First-principles data

r2SCAN+D4 predicts that triclinic Bi₂CN₁₇ (P1, #1) (dopant pair: middle) (remark: doubtful: it includes the strain energy of another functional's geometry) has a pair interaction energy E_int (negative values indicate attraction) of -0.837 eV.